Computed values

Formula & Theory & Nearest surface Cu distance from adsorbate C [Å] & Longest C–C bond in the adsorbed species [Å] \\
\hline
cyclo[CCHCHCHCHCH] adsorbed on Cu(111) & rev-vdW-DF2 & 1.98 & 1.43 \\